DFT results

SiO2 (amorphous, dried, strained and exposed Si, free OH: 1.4/nm²), C atom (in C5H9O2; bonded to 2 O and C) of reacted tBuCOOH (split into C5H9O2 (on Si) and H (on O)), at a coverage of 0.69/nm² by PBEsol ΔSCF on r2SCAN+rVV10 geometries (remark: its lab check passed, but had no case like this; one small patch, and a learned potential made the glass; the surface is metastable, as it has a lower form; other products may be lower; less sure, as electrons probably drifted into a level that the hole pulls down) -> E_B(C 1s) (adsorbate-free surface E_vac = 0, calibrated to one experimental line) 294.61 eV